According to PBE, Mo2BC (Cmcm) has a K0 of 318 GPa.

According to r2SCAN, cubic Laves phase Au2Bi has a K0 of 111 GPa.